* AlGe3Sb in Pnma: HSE06+D3 formation energy from the elements 0.0 eV/atom
* MoS2 in P-6m2: r2SCAN+rVV10 formation energy from the elements -1.0 eV/atom [observed: MoS2 (molybdenite, C7, P63/mmc): formation enthalpy -276.1 kJ/mol (298.15 K)]